DFT results

Calculations on Sn2TeSe (R3m) with HSE06 yield a calculated band gap with SOC of 0.00 eV.
Calculations on K3Mg2US6 (C2/m) with r2SCAN shifted to the HSE06 gap yield a refractive index in the long-wavelength limit of 2.12, a high-frequency dielectric constant ε_∞ of 4.47, a RI at 589 nm of 2.21, a long-wavelength birefringence of 0.093, a birefringence Δn at 589 nm of 0.122 and an Abbe no. of 16.
Calculations on Sc2Ni3B6 (scandium nickel boride) (Cmmm, no. 65) with r²SCAN yield an unscreened Drude ħω_p of 3.56 eV, a minimum unscreened plasma energy over polarizations of 2.92 eV, a first (lowest) plasmon energy of 9.95 eV, a plasmonic figure of merit −ε′/ε″ at 633 nm of 0.15, a total solar absorptance of an opaque surface of 43 % and a daylight transmission at 10 nm thickness of 26 %.
With r2SCAN+rVV10, we obtain for La4AsPSe2 (P2/m, no. 10) a L* value of 55, an a* value of -10, a yellowness (b*) of -8 and a C* of 13.
With r2SCAN+U, we obtain for Rb3NpO4 (P2/c) a ΔH_f of -2.39 eV/atom.
Calculations on Tl2CrF6 (thallium chromium fluoride) (P-3m1, no. 164) with r2SCAN+U yield an electron density-of-states effective mass of 14 m_0, an electron effective density of states (Nc) at 300 K of 1.3e+21 per cm³, a separation between the lowest conduction band and the next one of the same spin of 1.46 eV, a valence-band hole effective mass of 3.8 m_0, a hole DOS effective mass of 8.8 m_0 and an effective density of states at the valence band edge at 300 K of 6.6e+20 per cm³.
Calculations on Sc3RhGa2AlSn2 (Amm2, no. 38) with r²SCAN yield a ΔH_f of -0.72 eV/atom.
Calculations on Nb2Ni9Ga (P4/mmm) with r²SCAN yield a volume-normalised absorption cross-section of a small spherical particle in water over 400–700 nm of 8.9 μm²/μm³ and a volume-normalised absorption cross-section of a small spherical particle in water over 700–1350 nm of 2.4 μm²/μm³.
Calculations on K3WF8 (potassium tungsten fluoride) (Cmc21, no. 36) with r2SCAN+U shifted to the HSE06 gap yield a refractive index in the long-wavelength limit of 1.53, a high-frequency dielectric constant ε_∞ of 2.35, a RI at 589 nm of 1.55, a long-wavelength birefringence of 0.014, a birefringence Δn at 589 nm of 0.014 and a lowest photon energy with direct absorption coefficient α_dir ≥ 1 μm⁻¹ of 3.65 eV.
With r2SCAN+rVV10, we obtain for C20H16N2O8 (P-1, no. 2) a mean atoms-in-molecules (AIM) charge on C of 0.43 e, a mean atoms-in-molecules (AIM) charge on H of 0.24 e, a mean atoms-in-molecules (AIM) charge on O of -1.23 e and a mean atoms-in-molecules (AIM) charge on N of -1.30 e.
Calculations on the Sr-Ir-Sn compound SrIrSn5 (P4/mmm, no. 123) with r²SCAN yield a minimum Ir–Sn interatomic distance of 2.81 Å and a minimum Sr–Sn interatomic distance of 3.34 Å.
With r2SCAN+rVV10, we obtain for C24H36F3NO2 (P1, no. 1) a C44 of 3.7 GPa, a C55 of 7.7 GPa, a C66 of 5.2 GPa, a C14 of 0.7 GPa, a C15 of 0.1 GPa and a C16 of 0.8 GPa.
Calculations on Li3PmSm2Te6 (lithium promethium samarium telluride) (C2/m, no. 12) with r2SCAN+rVV10 shifted to the HSE06 gap yield a refractive index in the long-wavelength limit of 2.80, a high-frequency dielectric constant ε_∞ of 7.84, a RI at 589 nm of 3.26, a long-wavelength birefringence of 0.123, a birefringence Δn at 589 nm of 0.244 and a lowest photon energy with direct absorption coefficient α_dir ≥ 1 μm⁻¹ of 2.62 eV.
With r2SCAN+rVV10, we obtain for La10Se19 (lanthanum selenide) (P42/n, no. 86) an electron density-of-states effective mass of 0.45 m_0, an electron effective density of states (Nc) at 300 K of 7.5e+18 per cm³, an energy of the next conduction band above the lowest one of 0.21 eV, a valence-band hole effective mass of 0.66 m_0, a hole DOS effective mass of 3.4 m_0 and an effective density of states at the valence band edge at 300 K of 1.6e+20 per cm³.
Calculations on the Pd-Ag-Au compound PdAg4Au4 (I4/mmm, no. 139) with r²SCAN yield a reflectance at 450 nm of 51 %, a reflectance at 550 nm of 64 %, a reflectance at 633 nm of 73 % and a reflectance at 650 nm of 75 %.
With r²SCAN, we obtain for AgMg2InS4 (silver magnesium indium sulfide) (I-42m, no. 121) a C11 of 73.6 GPa, a C12 of 53.2 GPa, a C13 of 52.3 GPa, a C33 of 69.8 GPa, a C44 of 26.1 GPa and a C66 of 27.0 GPa.
Calculations on Pb2NiPdO6 (R3) with r2SCAN+U yield an ab-plane hole mass of 2.2 m_0 and an effective hole mass along the crystallographic c axis of 5.3 m_0.
With r²SCAN, we obtain for Ba2CeThO6 (barium cerium thorium oxide) (P21/c, no. 14) a principal EFG component V_zz at the Th site of 8.71 ×10²¹ V/m², a η_Q(Th) of 0.77, a Th quadrupolar coupling magnitude of 655 MHz and a highest-frequency Th NQR line of 180 MHz.
Calculations on CuAu (C2/m) with r²SCAN yield an interband imaginary permittivity ε″ at 3 eV of 7.1 and an interband imaginary permittivity ε″ at 5 eV of 4.8.
Calculations on the Fe-Ni-Pt compound FeNiPt4 (Cmmm, no. 65) with r²SCAN yield a mean atoms-in-molecules (AIM) charge on Fe of 0.98 e, a mean atoms-in-molecules (AIM) charge on Ni of 0.40 e and a mean atoms-in-molecules (AIM) charge on Pt of -0.34 e.
With r²SCAN, we obtain for the Ni-Pt-Sn compound NiPt6Sn (P4/mmm, no. 123) a 3d-projected local density of states at the Fermi level per eV per nickel atom of 0.76, a 5d-projected local density of states at the Fermi level per eV per platinum atom of 0.87, a 5s-projected local density of states at the Fermi level per eV per tin atom of 0.12 and a 5p-projected local density of states at the Fermi level per eV per tin atom of 0.18.
With r2SCAN shifted to the HSE06 gap, we obtain for Cd4ZnS5 (cadmium zinc sulfide) (R3m, no. 160) a calculated absorption onset energy minus bandgap of 0.04 eV, a lowest photon energy with direct absorption coefficient α_dir ≥ 10 μm⁻¹ of 3.49 eV, an α_direct at λ = 589 nm of 0.00 per μm and an ideal solar cell efficiency for a 0.5 μm thick absorber with direct absorption only of 17.2 %.
Calculations on Sc2Ir6P (Fm-3m) with r²SCAN yield an interband imaginary permittivity ε″ at 0.5 eV of 77, an interband imaginary permittivity ε″ at 0.75 eV of 24, an interband imaginary permittivity ε″ at 1 eV of 18, an interband imaginary permittivity ε″ at 1.25 eV of 24, an interband imaginary permittivity ε″ at 1.5 eV of 26 and an interband imaginary permittivity ε″ at 2 eV of 34.
Calculations on RbIrO4 (C2/c) with r2SCAN shifted to the HSE06 gap yield a calculated absorption onset energy minus bandgap of 0.14 eV, a lowest photon energy with direct absorption coefficient α_dir ≥ 10 μm⁻¹ of 3.08 eV, an α_direct at λ = 589 nm of 2.4 per μm and an ideal solar cell efficiency for a 0.5 μm thick absorber with direct absorption only of 16.8 %.
Calculations on C9H7BrN2O4 (P21) with r2SCAN+rVV10 shifted to the HSE06 gap yield a refractive index in the long-wavelength limit of 1.77, a high-frequency dielectric constant ε_∞ of 3.13, a RI at 589 nm of 1.81, a long-wavelength birefringence of 0.303, a birefringence Δn at 589 nm of 0.342 and an Abbe no. of 23.
Calculations on KSrCoH6 (potassium strontium cobalt hydride) (F-43m, no. 216) with r²SCAN yield an electron effective mass m* of 0.89 m_0.
With r²SCAN, we obtain for the Ta-Fe-Ru compound Ta6FeRu (I4/mmm, no. 139) a largest sphere-integrated spin magnetisation of 1.91 μ_B.
Calculations on CsNiPu2S4 (cesium nickel plutonium sulfide) (Cmcm, no. 63) with r²SCAN yield a Ni magnetic moment of -0.88 μ_B and a Pu magnetic moment of 4.71 μ_B.
With r²SCAN, we obtain for CaFeNiGe2 (I-4m2) a largest sphere-integrated spin magnetisation of 2.65 μ_B.
Calculations on Pd3Bi2P (palladium bismuth phosphide) (Cmcm, no. 63) with r²SCAN yield a volume-normalised absorption cross-section of a small spherical particle in water over 400–700 nm of 15 μm²/μm³ and a volume-normalised absorption cross-section of a small spherical particle in water over 700–1350 nm of 4.3 μm²/μm³.
Calculations on the Mg-Ag-Sn compound Mg6AgSn (P-6m2, no. 187) with r²SCAN yield a L* value of 92, an a* value of -2, a yellowness (b*) of 1 and a C* of 2.
Calculations on the La-Ni compound La3Ni2 (R-3c, no. 167) with r²SCAN yield a ΔH_f of -0.18 eV/atom.